TaMoV2C2 in Pm
functional: r²SCAN
ρ: 9.316 g/cm³
mean distance to the closest neighbouring atom: 2.064 Å
unit-cell edge length a: 4.666 Å
unit-cell parameter b: 2.963 Å
c-axis lattice parameter: 5.199 Å
lattice angle β of the conventional cell: 92.82 deg

ZrTiSe$_{2}$H$_{2}$Br$_{2}$ in No. 160, 1/1 SL
functional: TM
direction-averaged hole mass m$_{h}$ (harmonic mean): 0.905 mₑ

TiPdAu in No. 67, 2/2 SL
functional: GGA-PBEsol
ΔE$_{f}$: -0.6 eV/atom

SrCu$_{3}$Si in No. 129
functional: MS-PBEl
remark: doubtful: it includes the strain energy of another functional's geometry
ΔE$_{f}$: -0.1 eV/atom

Ru$_{2}$Co$_{2}$Cu$_{2}$AlGa in No. 99, 1/1 SL
functional: r²SCAN
remark: doubtful
mean atomic volume: 12 Å3/atom

Fe$_{2}$CoNi$_{4}$W in No. 123, 2/2 SL
functional: DFT-LDA
remark: doubtful: it includes the strain energy of another functional's geometry
ΔE$_{f}$: -0.1 eV/atom

Ga4PN2Sb in I-4
functional: r²SCAN
remark: doubtful
direction-averaged hole mass m$_{h}$ (harmonic mean): 0.407 mₑ

orthorhombic ordered Ba₀.₅Sr₀.₅Se₀.₂₅S₀.₂₅Te₀.₅ in Pmm2, 1 + 1 superlattice
functional: r²SCAN
direction-averaged hole mass m$_{h}$ (harmonic mean): 0.502 mₑ

ordered NiZr$_{0.5}$Ti$_{0.5}$ in No. 6, 1/1 SL
functional: GGA-PBEsol
electronic density of states near the Fermi level (within about 0.4 eV): 0.905 states/eV per atom

NaAgCdS$_{2}$ in No. 156
functional: TPSS
mean atomic volume: 22 Å3/atom

Pb$_{2}$Bi$_{2}$S$_{5}$, two-dimensional crystal
functional: sX-LDA
ionization energy: 6.6 eV

CsRbH$_{2}$Te$_{2}$ in No. 11, 2/2 SL
functional: r2SCAN+D3(BJ)-ATM
remark: doubtful
average electron effective mass: 0.71 mₑ